Simulation summary

Q: What does r2SCAN meta-GGA give for GeSi3O8 (P321) (P321 order with 12% unlike pairs)?
A: The ΔE relative to the P3 configuration is -4.421 meV per atom.